Within ωB97M-V//ωB97X-D3(BJ), gaseous SCl3 (name: sulfur trichloride) is found to have a ΔE_relax (cation, neutral geometry → cation geometry) of -1.64 eV and an energy change of the anion on relaxation from the neutral geometry of -1.12 eV.
polar orthorhombic (Pca21) ZrO2 with In on 12.5% of the cation sites and Nb on 12.5% of the cation sites (stress-free, one quasi-random Zr24In4Nb4O64 cell, single domain, axis 1 the long one and 3 along the polarization as counted from fluorite) was studied in LDA (remark: not checked against measurements), where its elastic stiffness constant C11 equals 352 GPa, its elastic stiffness constant C22 equals 372 GPa, its elastic stiffness constant C33 equals 353 GPa, its elastic stiffness constant C23 equals 129 GPa, its elastic stiffness constant C13 equals 108 GPa and its elastic stiffness constant C12 equals 146 GPa.